{"compound": "intermetallic Mo8Ru", "space_group": "I4/mmm, #139", "system": "(1 1 0) slab, 6.6 Å film", "method": "PBEsol", "work function Φ [eV]": 4.85}
{"compound": "intermetallic VMo2", "space_group": "Cmcm, #63", "method": "PET-MAD-S 1.6 (machine-learned potential)", "G_VRH [GPa]": 85.30, "Young's modulus (Voigt–Reuss–Hill average) [GPa]": 221.9, "VRH Poisson's ratio": 0.301, "polycrystalline P-wave velocity [km s⁻¹]": 5.755, "S-wave velocity of the polycrystalline material [km s⁻¹]": 3.072, "ΘD (elastic) [K]": 415.5}
{"compound": "intermetallic Hf3Co2CuAu2", "space_group": "Ama2, #40", "method": "r2SCAN+rVV10", "remark": "doubtful: it includes the strain energy of another functional's geometry", "mixing enthalpy with respect to P-62m Hf3Co2Au3 and P-62m Hf3Co2Cu3 [meV per atom]": -9.466}
{"compound": "bismuth rhodium bromide (BiRhBr6)", "space_group": "C2, #5", "method": "HSE06+D3", "computed smallest valence-to-conduction band gap at the same k-point [eV]": 2.607}
{"compound": "CuBiS2", "space_group": "Fdd2", "system": "(010) surface, 9.7 Å film", "method": "HSEsol", "remark": "doubtful: the cells may differ in a second way, such as a distortion that only some of them made, so their differences needn't come from the stated change", "computed band gap [eV]": 1.72, "expt.": "bulk CuBiS2 (Pnma): band gap = 1.65 eV"}
{"compound": "intermetallic TaRh2", "system": "(001) thin film, about 12 Å thick, with Ni for the outermost Rh", "method": "r2SCAN", "DOS within ~0.2 eV of EF [states/eV per atom]": 0.510}
{"compound": "calcium ruthenium oxide (CaRu2O6)", "space_group": "P-31m, #162", "system": "(11-20) slab, 5.2 Å film", "method": "HSE06", "computed smallest valence-to-conduction band gap at the same k-point [eV]": 0.727}
{"compound": "intermetallic ScTa2Ru", "space_group": "Immm, #71", "system": "(0 1 0) slab, 4.5 Å film", "method": "HISS", "computed band gap [eV]": 0.00}
{"compound": "intermetallic Ca8Pt5Au", "space_group": "I-4, #82", "system": "point defect Sr(Ca) (3-fold site), 1 in 16", "method": "r2SCAN+SOC", "DOS within ~0.4 eV of EF [states/eV per atom]": 0.412}
{"compound": "Mg2Zr4CN", "space_group": "P-3m1, #164", "system": "point defect V(N)[0], 32-atom cell, from the pure elements", "method": "PBEsol", "energy of formation [eV]": 4.19}
{"compound": "Ti3Ni4Si4", "space_group": "C2/m", "system": "neutral Ti-on-Ni antisite, 33-atom cell, from the pure elements", "method": "LDA", "remark": "doubtful: it includes the strain energy of another functional's geometry", "energy of formation [eV]": 1.74}
{"compound": "In3GaPAs3", "space_group": "P3m1", "system": "(11-20) surface, 10.5 Å film", "method": "LDA", "ionization potential [eV]": 5.27}
{"compound": "vanadium silicide (VSi2)", "space_group": "P3212, #153", "system": "point defect Zn(Si), 1 in 18", "method": "HSE06", "substitution energy [eV]": 1.25}
{"compound": "linzhiite (FeSi2)", "method": "OFR2", "DOS within ~0.4 eV of EF [states/eV per atom]": 0.423}
{"compound": "SrGeF", "space_group": "R-3m, #166", "system": "(11-20) slab, 4.1 Å film", "method": "WC", "remark": "doubtful: it includes the strain energy of another functional's geometry", "γ_surf [J m⁻²]": 0.60}
{"compound": "barium indium germanide (BaInGe)", "space_group": "P3m1, #156", "system": "(11-20) slab, 4.6 Å film", "method": "r2SCAN", "computed band gap [eV]": 0.00}
{"compound": "intermetallic TaAl", "space_group": "I41/amd, #141", "system": "(1 0 0) slab, 9.8 Å film", "method": "HSE03", "remark": "doubtful: it includes the strain energy of another functional's geometry", "γ_surf [J m⁻²]": 2.32}
{"compound": "zinc bismuth fluoride (ZnBi2F8)", "space_group": "C2/m, #12", "method": "r2SCAN", "E_form [eV per atom]": -2.58}
{"compound": "manganese iron germanide (Mn4FeGe3)", "space_group": "P-31m, #162", "method": "PBEsol", "DOS within ~0.4 eV of EF [states/eV per atom]": 0.735, "spin polarisation of the electronic states near the Fermi level [%]": -30.92, "largest on-site spin moment [μB]": 2.905}
{"compound": "intermetallic Au4AgSn", "system": "(010) thin film, about 13 Å thick (on the ordered crystal's own axes), with Co for the outermost Au", "method": "PBEsol", "DOS within ~0.2 eV of EF [states/eV per atom]": 0.919, "spin polarisation of the electronic states near the Fermi level [%]": -63.13, "largest on-site spin moment [μB]": 1.468}
{"compound": "cesium lead bromide (CsPbBr3)", "space_group": "P4/mbm, #127", "method": "HSE06", "length of lattice vector a [angstrom]": 8.269, "lattice parameter c [angstrom]": 6.036, "ρ [g/cm³]": 4.665, "⟨dNN⟩ [angstrom]": 3.157, "mean interatomic distance between lead and its 6 nearest neighbouring atoms [angstrom]": 3.011, "expt.": "CsPbBr3 (orthorhombic, Pnma): density = 4.87 g/cm³ (300 K)"}
{"compound": "intermetallic MgPd6Zn5", "space_group": "Cmmm, #65", "system": "point defect V(Zn)[0] (site 2 of 3), 36-atom cell", "method": "BEEF-vdW", "DOS within ~0.4 eV of EF [states/eV per atom]": 0.241}
{"compound": "SrCaPdNiAs4", "space_group": "P1", "method": "r2SCAN", "ρ [g/cm³]": 6.007, "⟨dNN⟩ [angstrom]": 2.611, "length of lattice vector a [angstrom]": 6.294, "unit-cell edge length b [angstrom]": 6.296, "lattice parameter c [angstrom]": 8.555, "mean interatomic distance between strontium and its 15 nearest neighbouring atoms [angstrom]": 3.340}
{"compound": "La3Pt3InGaSn", "space_group": "Pm", "method": "BEEF-vdW", "DOS within ~0.4 eV of EF [states/eV per atom]": 0.609, "mixing enthalpy with respect to Amm2 La3Pt3InSn2 and Amm2 La3Pt3InGa2 [meV per atom]": 1.626}